Relaxed structures from a DFT study of these cases:
- MoO2Cl2 adsorbed on a full inhibitor layer of 1-octanethiol (bound by OctSH → C8H17S* + ½ H2; 5.6 per nm²) on bare TiN(100)
- the reaction MoO2Cl2 → MoO2Cl* + Cl* at a full inhibitor layer of 1-octanethiol (bound by OctSH → C8H17S* + ½ H2; 5.6 per nm²) on bare TiN(100)
- the reaction [C8H17S]* + MoO2Cl2 → Cl* + [C8H17S]MoO2Cl at a full inhibitor layer of 1-octanethiol (bound by OctSH → C8H17S* + ½ H2; 5.6 per nm²) on bare TiN(100)
- MoO2Cl2 adsorbed on a full inhibitor layer of 1-octanethiol (bound by OctSH → C8H17S* + ½ H2; 5.6 per nm²), less one molecule per cell, on bare TiN(100)
- the reaction [C8H17S]* + MoO2Cl2 → Cl* + [C8H17S]MoO2Cl* at a full inhibitor layer of 1-octanethiol (bound by OctSH → C8H17S* + ½ H2; 5.6 per nm²), less one molecule per cell, on bare TiN(100)

They can include metastable forms and reference structures, such as a clean host or a free molecule. Learned potentials proposed many of the starting structures, and made any amorphous part.

A slab (C72Cl2H153MoN80O2S9Ti80), relaxed in r2SCAN+rVV10 with the first 80 atoms held:
399
Lattice="13.3585 0 0 0 13.3585 0 0 0 35" pbc="T T F"
N 0 0 6
N 6.679 0 6
Ti 4.676 0.668 6
Ti 11.355 0.668 6
N 2.672 1.336 6
N 9.351 1.336 6
Ti 0.668 2.004 6
Ti 7.347 2.004 6
N 5.343 2.672 6
N 12.023 2.672 6
Ti 3.34 3.34 6
Ti 10.019 3.34 6
N 1.336 4.008 6
N 8.015 4.008 6
Ti 6.011 4.676 6
Ti 12.691 4.676 6
N 4.008 5.343 6
N 10.687 5.343 6
Ti 2.004 6.011 6
Ti 8.683 6.011 6
N 0 6.679 6
N 6.679 6.679 6
Ti 4.676 7.347 6
Ti 11.355 7.347 6
N 2.672 8.015 6
N 9.351 8.015 6
Ti 0.668 8.683 6
Ti 7.347 8.683 6
N 5.343 9.351 6
N 12.023 9.351 6
Ti 3.34 10.019 6
Ti 10.019 10.019 6
N 1.336 10.687 6
N 8.015 10.687 6
Ti 6.011 11.355 6
Ti 12.691 11.355 6
N 4.008 12.023 6
N 10.687 12.023 6
Ti 2.004 12.691 6
Ti 8.683 12.691 6
Ti 0 0 8.112
Ti 6.679 0 8.112
N 4.676 0.668 8.112
N 11.355 0.668 8.112
Ti 2.672 1.336 8.112
Ti 9.351 1.336 8.112
N 0.668 2.004 8.112
N 7.347 2.004 8.112
Ti 5.343 2.672 8.112
Ti 12.023 2.672 8.112
N 3.34 3.34 8.112
N 10.019 3.34 8.112
Ti 1.336 4.008 8.112
Ti 8.015 4.008 8.112
N 6.011 4.676 8.112
N 12.691 4.676 8.112
Ti 4.008 5.343 8.112
Ti 10.687 5.343 8.112
N 2.004 6.011 8.112
N 8.683 6.011 8.112
Ti 0 6.679 8.112
Ti 6.679 6.679 8.112
N 4.676 7.347 8.112
N 11.355 7.347 8.112
Ti 2.672 8.015 8.112
Ti 9.351 8.015 8.112
N 0.668 8.683 8.112
N 7.347 8.683 8.112
Ti 5.343 9.351 8.112
Ti 12.023 9.351 8.112
N 3.34 10.019 8.112
N 10.019 10.019 8.112
Ti 1.336 10.687 8.112
Ti 8.015 10.687 8.112
N 6.011 11.355 8.112
N 12.691 11.355 8.112
Ti 4.008 12.023 8.112
Ti 10.687 12.023 8.112
N 2.004 12.691 8.112
N 8.683 12.691 8.112
Ti 11.356 0.673 10.214
Ti 0.656 1.976 10.241
Ti 7.338 2.002 10.241
Ti 3.36 3.326 10.212
Ti 10.002 3.323 10.234
N 1.337 4 10.249
Ti 5.998 4.674 10.21
Ti 12.683 4.684 10.205
Ti 1.991 6.021 10.224
Ti 8.698 6.013 10.215
Ti 11.344 7.339 10.227
Ti 4.684 7.354 10.207
Ti 0.678 8.69 10.216
Ti 7.338 8.677 10.223
N 5.339 9.359 10.248
Ti 3.333 10.037 10.238
Ti 10.032 10.017 10.22
Ti 5.997 11.373 10.238
Ti 12.685 11.356 10.24
Ti 2.047 12.699 10.25
Ti 8.67 12.682 10.236
N 6.676 0.005 10.266
Ti 4.667 0.658 10.283
N 2.672 1.341 10.273
N 9.344 1.328 10.276
N 5.345 2.666 10.255
N 12.019 2.675 10.272
N 8.009 4.01 10.27
N 10.686 5.329 10.257
N 3.995 5.352 10.251
N 6.684 6.669 10.257
N 13.352 6.688 10.26
N 2.677 8.018 10.269
N 9.346 8.02 10.26
N 12.028 9.342 10.265
N 1.333 10.699 10.268
N 8.014 10.676 10.275
N 4.017 12.022 10.281
N 10.681 12.027 10.268
N 0.008 13.344 10.277
N 11.402 0.683 12.231
N 12.745 4.703 12.225
N 8.751 6.035 12.238
N 4.73 7.372 12.238
N 10.077 10.036 12.25
N 2.051 12.71 12.244
N 0.604 1.987 12.326
N 7.373 2.023 12.347
N 9.956 3.304 12.303
N 3.346 3.378 12.265
Ti 1.336 4.004 12.252
N 5.949 4.672 12.26
N 1.932 5.986 12.282
N 11.293 7.307 12.289
N 7.29 8.636 12.277
N 0.727 8.706 12.25
N 3.28 10.015 12.325
N 12.616 11.31 12.285
N 6.044 11.375 12.263
N 8.65 12.648 12.305
N 4.67 0.677 12.381
Ti 9.37 1.325 12.392
Ti 12.013 2.689 12.38
Ti 5.361 2.758 12.439
Ti 8.016 4.024 12.367
Ti 10.708 5.319 12.367
Ti 3.985 5.38 12.356
Ti 6.702 6.65 12.368
Ti 13.347 6.704 12.371
Ti 2.668 7.976 12.361
Ti 9.348 8.017 12.374
Ti 5.345 9.318 12.352
Ti 12.04 9.322 12.368
Ti 8.049 10.633 12.379
Ti 1.316 10.709 12.379
Ti 10.67 12.046 12.359
Ti 13.354 13.32 12.388
Ti 6.724 13.354 12.377
Ti 2.653 1.365 12.458
Ti 4.043 11.908 12.74
O 5.262 2.589 14.296
S 11.648 4.224 14.493
S 7.614 5.527 14.487
S 3.66 6.674 14.479
S 12.983 8.099 14.522
S 8.979 9.376 14.501
S 5.165 10.388 14.53
S 0.835 12.045 14.519
O 3.711 12.739 14.45
S 10.454 0.322 14.578
Cl 6.697 0.048 14.811
Mo 4.399 1.013 14.763
S 2.336 2.304 14.766
H 0.192 1.319 15.014
H 12.218 10.763 15.13
H 5.525 4.58 15.231
H 7.007 8.183 15.22
H 9.698 3.056 15.311
H 11.023 6.885 15.261
H 1.587 5.781 15.377
H 3.015 9.655 15.363
C 12.894 11.454 15.646
H 8.461 11.742 15.612
C 0.836 1.856 15.714
C 6.363 5.075 15.722
C 2.627 5.83 15.72
C 11.75 7.546 15.744
C 7.734 8.836 15.713
C 10.432 3.737 15.754
H 3.004 4.806 15.801
C 4.012 9.79 15.796
H 0.371 2.826 15.904
H 12.308 12.336 15.917
H 9.899 4.648 16.039
H 7.205 9.745 16.007
H 5.995 6.022 16.129
H 11.211 8.445 16.055
H 4.377 8.799 16.079
C 9.595 0.089 16.187
H 8.796 0.831 16.228
H 7.148 3.204 16.424
C 9.035 12.067 16.477
H 11.558 2.148 16.644
H 12.834 5.911 16.623
H 0.596 9.852 16.613
H 9.855 11.348 16.579
H 8.72 7.176 16.665
C 6.931 4.202 16.825
H 3.328 11.568 16.813
H 1.768 0.302 16.885
H 10.34 0.364 16.941
C 12.406 6.868 16.942
C 8.327 8.162 16.937
C 0.144 10.812 16.886
C 1.002 1.074 17.004
C 11.122 3.104 16.952
H 2.185 7.487 17.02
C 3.998 10.725 17.002
Cl 4.482 1.026 17.103
C 2.751 6.549 17.056
H 4.994 11.162 17.14
H 0.055 0.543 17.173
H 7.882 4.618 17.178
H 3.8 6.833 17.207
H 11.961 3.739 17.26
H 13.242 7.485 17.292
H 9.173 8.751 17.309
H 0.956 11.447 17.26
H 7.313 11.336 17.544
H 5.006 3.697 17.634
H 6.383 7.544 17.652
H 11.655 9.987 17.65
C 8.139 12.034 17.724
H 9.285 2.373 17.821
H 10.576 6.054 17.755
H 7.657 13.011 17.864
C 5.962 4.092 17.994
C 7.285 8.033 18.046
C 12.479 10.622 18
H 2.24 2.455 18.108
C 10.192 2.897 18.14
H 1.288 5.36 18.127
C 11.428 6.655 18.095
C 1.288 1.926 18.231
C 2.321 5.706 18.249
H 2.612 9.535 18.162
H 12.027 11.594 18.243
H 0.508 2.694 18.324
H 2.944 4.804 18.289
C 3.608 9.982 18.273
H 5.759 5.097 18.391
H 11.009 7.626 18.388
H 6.969 9.037 18.36
H 4.3 9.14 18.412
H 9.857 3.873 18.514
H 6.699 2.205 18.701
H 9.308 10.628 18.847
H 11.207 1.152 18.888
H 8.053 6.236 18.941
H 0.145 9.032 19.025
C 8.836 11.606 19.01
C 6.486 3.202 19.109
H 12.415 4.995 19.06
C 10.855 2.122 19.269
C 12.056 5.999 19.319
C 7.791 7.256 19.252
C 13.088 10.022 19.259
H 9.653 12.297 19.257
H 0.445 0.413 19.501
H 2.202 0.429 19.469
C 1.319 1.08 19.496
H 7.444 3.597 19.475
C 3.635 10.85 19.523
H 2.833 11.597 19.475
H 11.757 2.654 19.6
C 2.465 6.476 19.555
H 12.945 6.568 19.619
H 3.462 6.937 19.589
H 1.756 7.315 19.568
H 8.724 7.709 19.611
H 0.58 10.638 19.579
H 4.574 11.42 19.553
H 4.558 2.683 19.893
H 6.972 10.959 19.856
H 5.837 6.791 20.031
H 9.034 1.36 20.123
H 11.224 9.322 20.084
H 10.183 5.385 20.193
C 7.871 11.499 20.186
C 5.513 3.072 20.27
C 6.791 7.192 20.398
C 12.103 9.892 20.413
C 9.936 1.889 20.459
C 11.1 5.904 20.502
H 7.526 12.501 20.474
H 5.3 4.071 20.676
H 2.59 9.417 20.747
H 11.728 10.887 20.686
C 1.321 1.888 20.785
H 2.2 2.544 20.811
H 0.449 2.557 20.796
H 9.59 2.858 20.844
H 3.028 4.819 20.792
H 1.303 5.121 20.77
C 2.279 5.622 20.8
H 10.786 6.915 20.792
H 6.577 8.21 20.75
H 4.333 9.296 20.824
C 3.506 10.019 20.793
H 6.217 1.17 20.982
H 8.778 9.779 21.096
H 10.939 0.134 21.199
H 7.514 5.333 21.203
C 6.021 2.173 21.387
H 11.991 4.177 21.431
H 13.054 8.214 21.358
C 8.447 10.782 21.399
C 10.596 1.105 21.584
C 7.278 6.343 21.564
C 12.709 9.219 21.636
H 6.989 2.547 21.748
C 11.69 5.195 21.714
H 9.348 11.302 21.75
H 11.501 1.633 21.915
H 8.224 6.754 21.942
H 0.248 9.77 21.949
H 0.45 0.32 21.974
H 2.2 0.388 22.049
C 1.3 1.015 22.031
H 12.613 5.704 22.024
C 2.415 6.421 22.089
H 3.35 6.995 22.059
H 1.612 7.167 22.149
C 3.51 10.832 22.079
H 2.62 11.475 22.111
H 4.374 11.511 22.082
H 4.086 1.702 22.181
H 6.526 10.206 22.165
H 5.34 5.818 22.324
H 8.782 0.337 22.443
H 10.849 8.569 22.496
C 7.453 10.653 22.546
C 5.051 2.062 22.555
H 9.793 4.655 22.566
C 6.277 6.242 22.707
C 9.677 0.877 22.777
C 11.75 9.109 22.813
C 10.728 5.126 22.893
H 7.179 11.654 22.902
H 4.865 3.064 22.962
H 9.324 1.847 23.149
H 6.03 7.25 23.063
H 11.411 10.111 23.099
H 3.177 4.786 23.25
H 10.461 6.145 23.198
H 5.704 0.129 23.277
C 1.214 1.809 23.327
H 0.293 2.405 23.322
C 2.4 5.555 23.341
H 2.684 9.283 23.317
H 4.432 9.307 23.273
C 3.549 9.956 23.325
H 2.037 2.531 23.362
H 1.448 5.013 23.398
H 8.235 8.809 23.374
H 7.027 4.381 23.526
H 10.717 12.499 23.551
C 5.549 1.142 23.659
C 7.983 9.821 23.705
H 11.519 3.329 23.811
H 12.706 7.403 23.753
C 10.357 0.112 23.903
C 6.788 5.394 23.863
C 12.373 8.412 24.015
H 6.504 1.491 24.061
C 11.296 4.365 24.082
H 8.89 10.264 24.124
H 11.22 0.663 24.284
H 7.7 5.822 24.288
H 12.227 4.82 24.432
H 13.247 8.962 24.374
H 0.448 0.186 24.546
H 4.839 1.079 24.486
H 7.249 9.735 24.51
H 2.2 0.376 24.612
C 1.256 0.924 24.564
C 2.623 6.355 24.617
H 3.58 6.884 24.579
C 3.572 10.753 24.62
H 6.05 5.314 24.664
H 2.674 11.368 24.716
H 4.435 11.424 24.651
H 9.678 13.291 24.739
H 1.84 7.105 24.753
H 11.668 8.324 24.844
H 10.597 4.345 24.92
H 1.159 1.504 25.484
H 2.629 5.714 25.501
H 3.624 10.1 25.494

A slab (C72Cl2H153MoN80O2S9Ti80), relaxed in r2SCAN+rVV10 with the first 80 atoms held:
399
Lattice="13.3585 0 0 0 13.3585 0 0 0 35" pbc="T T F"
N 0 0 6
N 6.679 0 6
Ti 4.676 0.668 6
Ti 11.355 0.668 6
N 2.672 1.336 6
N 9.351 1.336 6
Ti 0.668 2.004 6
Ti 7.347 2.004 6
N 5.343 2.672 6
N 12.023 2.672 6
Ti 3.34 3.34 6
Ti 10.019 3.34 6
N 1.336 4.008 6
N 8.015 4.008 6
Ti 6.011 4.676 6
Ti 12.691 4.676 6
N 4.008 5.343 6
N 10.687 5.343 6
Ti 2.004 6.011 6
Ti 8.683 6.011 6
N 0 6.679 6
N 6.679 6.679 6
Ti 4.676 7.347 6
Ti 11.355 7.347 6
N 2.672 8.015 6
N 9.351 8.015 6
Ti 0.668 8.683 6
Ti 7.347 8.683 6
N 5.343 9.351 6
N 12.023 9.351 6
Ti 3.34 10.019 6
Ti 10.019 10.019 6
N 1.336 10.687 6
N 8.015 10.687 6
Ti 6.011 11.355 6
Ti 12.691 11.355 6
N 4.008 12.023 6
N 10.687 12.023 6
Ti 2.004 12.691 6
Ti 8.683 12.691 6
Ti 0 0 8.112
Ti 6.679 0 8.112
N 4.676 0.668 8.112
N 11.355 0.668 8.112
Ti 2.672 1.336 8.112
Ti 9.351 1.336 8.112
N 0.668 2.004 8.112
N 7.347 2.004 8.112
Ti 5.343 2.672 8.112
Ti 12.023 2.672 8.112
N 3.34 3.34 8.112
N 10.019 3.34 8.112
Ti 1.336 4.008 8.112
Ti 8.015 4.008 8.112
N 6.011 4.676 8.112
N 12.691 4.676 8.112
Ti 4.008 5.343 8.112
Ti 10.687 5.343 8.112
N 2.004 6.011 8.112
N 8.683 6.011 8.112
Ti 0 6.679 8.112
Ti 6.679 6.679 8.112
N 4.676 7.347 8.112
N 11.355 7.347 8.112
Ti 2.672 8.015 8.112
Ti 9.351 8.015 8.112
N 0.668 8.683 8.112
N 7.347 8.683 8.112
Ti 5.343 9.351 8.112
Ti 12.023 9.351 8.112
N 3.34 10.019 8.112
N 10.019 10.019 8.112
Ti 1.336 10.687 8.112
Ti 8.015 10.687 8.112
N 6.011 11.355 8.112
N 12.691 11.355 8.112
Ti 4.008 12.023 8.112
Ti 10.687 12.023 8.112
N 2.004 12.691 8.112
N 8.683 12.691 8.112
Ti 11.362 0.69 10.216
N 2.667 1.34 10.249
Ti 0.678 2.022 10.25
Ti 7.342 2.002 10.237
N 5.344 2.666 10.234
Ti 3.335 3.318 10.233
Ti 9.997 3.339 10.237
Ti 5.998 4.648 10.228
Ti 12.694 4.681 10.227
Ti 1.974 5.997 10.237
Ti 8.695 6.018 10.222
Ti 4.662 7.342 10.209
Ti 11.341 7.344 10.227
Ti 0.689 8.683 10.223
Ti 7.345 8.671 10.217
N 5.336 9.352 10.247
Ti 3.314 10.029 10.233
Ti 10.025 10.009 10.208
Ti 12.708 11.349 10.224
Ti 6.013 11.368 10.219
N 10.687 12.029 10.246
Ti 2.028 12.711 10.222
Ti 8.663 12.704 10.22
N 0.006 0.006 10.271
N 6.678 0.001 10.254
N 9.348 1.339 10.272
N 12.021 2.683 10.288
N 1.335 4.006 10.254
N 8.004 4.015 10.274
N 3.993 5.34 10.261
N 10.685 5.34 10.256
N 6.674 6.665 10.256
N 13.348 6.69 10.286
N 2.671 8.011 10.261
N 9.345 8.022 10.263
N 12.028 9.344 10.255
N 1.335 10.7 10.275
N 8.015 10.681 10.263
N 4.016 12.026 10.256
Ti 4.687 0.673 10.361
N 12.711 4.704 12.24
Ti 5.335 9.331 12.242
Ti 10.684 12.028 12.242
N 2.042 12.699 12.235
N 4.682 0.678 12.35
N 11.395 0.67 12.259
N 7.383 2.019 12.339
N 3.346 3.348 12.283
N 9.964 3.338 12.291
N 5.938 4.648 12.265
Ti 3.98 5.362 12.276
N 1.973 6.013 12.311
N 8.738 6.046 12.253
N 4.711 7.342 12.256
N 11.288 7.331 12.276
N 7.282 8.641 12.273
N 0.73 8.712 12.257
N 3.313 9.994 12.301
N 10.073 10.04 12.25
N 6.036 11.323 12.309
N 12.621 11.315 12.26
N 8.704 12.66 12.277
Ti 0.001 -0.001 12.392
N 0.649 2.011 12.388
Ti 11.982 2.7 12.356
Ti 8 4.046 12.363
Ti 10.676 5.357 12.432
Ti 6.686 6.667 12.371
Ti 13.337 6.711 12.388
Ti 9.326 8.059 12.359
Ti 12.031 9.342 12.376
Ti 1.302 10.722 12.38
Ti 8.022 10.661 12.382
Ti 6.717 13.317 12.398
Ti 2.671 1.327 12.495
Ti 9.363 1.352 12.477
Ti 1.328 4.014 12.54
Ti 2.684 8.028 12.464
Ti 4.014 11.987 12.462
Ti 5.372 2.704 12.631
O 2.812 1.183 14.384
O 5.353 2.456 14.384
Mo 4.564 0.61 14.452
S 7.472 5.63 14.488
S 12.857 8.385 14.52
S 8.79 9.66 14.529
S 0.692 12.251 14.515
S 11.447 4.704 14.614
S 10.338 1.02 14.674
S 3.545 7.532 14.681
S 1.5 4.266 14.827
S 4.308 11.602 14.845
Cl 6.969 13.225 14.752
H 0.927 1.939 15.133
H 5.336 4.652 15.094
H 6.705 8.579 15.123
H 11.97 11.126 15.086
H 10.819 7.39 15.348
C 6.134 5.173 15.631
C 12.666 11.795 15.608
C 0.779 2.843 15.719
H 9.46 3.834 15.663
H 1.474 6.907 15.716
C 7.426 9.213 15.656
H 13.07 3.044 15.792
C 11.585 8.042 15.778
H 2.45 10.497 15.823
H 12.133 12.725 15.815
H 8.327 1.537 15.935
H 6.916 10.142 15.929
C 10.269 4.493 15.985
H 5.723 6.111 16.008
H 11.104 8.998 16.003
C 2.382 7.387 16.08
C 9.319 1.164 16.18
H 9.816 5.464 16.2
C 3.213 11.161 16.233
H 7.003 3.348 16.339
H 8.944 12.393 16.266
H 2.116 8.392 16.42
H 2.743 12.092 16.548
H 8.447 7.557 16.552
H 0.188 10.154 16.683
H 9.81 1.902 16.807
C 6.683 4.311 16.753
H 3.304 5.593 16.791
H 12.579 6.435 16.786
Cl 4.535 0.818 16.868
H 11.402 2.949 16.941
C 7.979 8.493 16.88
C 13.185 11.166 16.895
C 9.259 13.202 16.932
H 2.485 2.504 16.974
C 12.202 7.434 17.028
H 4.373 9.541 17.038
C 1.414 2.696 17.086
C 10.989 3.928 17.201
H 7.573 4.796 17.172
C 3.001 6.563 17.197
H 0.69 11.737 17.247
H 0.76 0.653 17.263
H 13.076 8.024 17.324
H 8.775 9.104 17.322
H 10.268 12.948 17.266
H 11.854 4.552 17.45
C 3.975 10.507 17.37
H 4.816 3.519 17.472
H 6.113 7.607 17.51
H 1.306 3.631 17.649
H 3.91 7.053 17.567
H 11.243 10.621 17.7
H 4.826 11.135 17.655
H 7.318 0.19 17.806
C 0.77 1.563 17.877
C 5.675 4.072 17.867
H 10.336 6.797 17.914
C 6.931 8.192 17.947
H 1.121 5.86 17.951
C 12.157 11.141 18.019
H 13.078 1.814 18.072
H 9.139 3.312 18.131
C 8.331 13.285 18.137
H 5.3 5.036 18.229
C 11.224 7.373 18.199
H 2.133 9.8 18.236
H 11.856 12.172 18.244
C 2.024 6.341 18.345
H 6.482 9.129 18.298
H 7.843 11.196 18.321
C 10.082 3.788 18.419
H 10.862 8.385 18.418
H 6.716 2.363 18.646
C 3.042 10.319 18.565
H 8.665 0.742 18.793
H 9.81 4.78 18.796
H 7.991 6.51 18.772
H 1.7 7.307 18.753
H 2.714 11.307 18.916
C 8.294 11.988 18.934
H 2.332 0.623 19.032
C 6.3 3.305 19.023
H 2.978 4.544 19.04
H 10.972 1.971 19.141
C 7.526 7.438 19.132
H 13.005 9.474 19.089
H 9.32 11.664 19.146
C 1.481 1.292 19.202
H 12.181 5.754 19.245
C 12.706 10.509 19.291
H 7.148 3.885 19.415
H 3.988 8.562 19.363
C 10.728 2.971 19.529
C 2.601 5.482 19.463
C 11.836 6.772 19.458
H 1.911 2.228 19.579
H 8.34 8.035 19.562
H 0.266 11.032 19.583
H 12.739 7.334 19.729
C 3.651 9.541 19.722
H 4.536 2.352 19.796
H 11.689 3.422 19.813
H 5.729 6.462 19.808
H 13.319 13.26 19.85
H 3.473 5.989 19.898
H 6.499 12.417 20.05
H 0.752 4.613 20.131
H 4.548 10.058 20.089
C 5.336 3.01 20.161
C 6.521 7.097 20.225
H 10.811 9.998 20.178
C 7.537 12.118 20.249
C 0.555 0.724 20.269
H 9.973 6.2 20.375
H 8.892 2.364 20.462
H 4.849 3.941 20.471
H 1.753 8.874 20.48
H 7.093 10.029 20.531
C 11.727 10.535 20.456
H 13.19 1.498 20.554
C 1.593 5.174 20.562
H 6.024 8.013 20.566
H 11.419 11.573 20.649
C 10.888 6.736 20.65
C 9.843 2.823 20.757
H 7.983 12.936 20.831
H 1.166 6.112 20.938
H 10.569 7.756 20.9
C 2.666 9.343 20.869
H 6.487 1.434 21.067
H 9.588 3.817 21.147
H 7.682 5.498 21.085
C 7.561 10.849 21.088
H 2.354 10.322 21.257
H 8.604 10.547 21.252
H 1.853 12.686 21.268
C 6.015 2.377 21.368
H 2.605 3.446 21.356
C 7.15 6.397 21.423
C 1.284 0.235 21.512
H 10.762 1.01 21.463
H 12.614 8.899 21.534
H 11.845 5.068 21.61
H 3.548 7.53 21.614
H 6.832 3.03 21.704
C 2.178 4.386 21.725
C 12.302 9.932 21.729
H 2.03 0.983 21.811
C 10.479 1.993 21.863
C 11.501 6.075 21.878
H 7.914 7.053 21.862
C 3.211 8.496 22.009
H 13.218 10.47 22.006
H 5.412 5.312 22.063
H 4.247 1.481 22.19
H 11.417 2.467 22.183
H 3.018 4.947 22.155
H 12.403 6.625 22.179
H 5.82 11.275 22.279
H 0.335 3.504 22.384
H 4.103 8.979 22.431
C 6.873 11.007 22.437
H 12.883 12.687 22.355
C 5.068 2.122 22.533
C 6.141 6.006 22.496
H 10.428 9.39 22.626
H 8.636 1.33 22.739
H 1.313 7.76 22.693
C 0.356 13.32 22.688
H 4.607 3.07 22.832
C 1.161 4.084 22.818
H 9.649 5.435 22.754
H 5.571 6.89 22.798
H 6.546 8.893 22.786
C 11.331 9.949 22.901
H 13.259 0.906 23.007
H 7.324 11.854 22.968
C 9.569 1.802 23.068
C 10.549 5.977 23.062
C 2.195 8.254 23.119
H 11.002 10.98 23.083
H 0.717 5.024 23.166
H 10.212 6.981 23.344
C 6.97 9.758 23.301
H 6.176 0.514 23.474
H 9.286 2.785 23.465
H 7.358 4.485 23.453
H 1.842 9.217 23.504
H 8.014 9.523 23.527
H 1.482 11.696 23.579
C 5.747 1.485 23.736
H 2.183 2.377 23.683
C 6.785 5.376 23.723
H 10.487 13.336 23.793
H 3.09 6.44 23.9
C 1.063 12.665 23.865
C 1.751 3.329 24
H 11.499 4.272 24.006
H 12.263 8.337 24.011
H 6.559 2.115 24.108
C 10.208 0.967 24.168
H 7.473 6.076 24.206
C 11.932 9.367 24.173
H 6.441 9.876 24.248
H 1.891 13.286 24.219
C 11.172 5.283 24.266
C 2.751 7.414 24.261
H 11.118 1.442 24.544
H 2.548 3.908 24.475
H 6.037 5.078 24.461
H 12.803 9.944 24.491
H 5.045 1.327 24.557
H 12.049 5.827 24.627
H 3.608 7.907 24.727
H 0.385 12.502 24.706
H 0.995 3.117 24.76
H 9.532 0.826 25.013
H 2.002 7.24 25.036
H 11.214 9.361 24.995
H 10.465 5.202 25.094
